PBEsol run on Cu replacing Si at the (112)[11̄0] STGB in C11b WSi₂, one solute per 0.82 nm² of boundary area (remark: not checked against measurements) finished: segregation energy from a substitutional site in bulk WSi2 (negative if bound) (most stable site) = -0.46 eV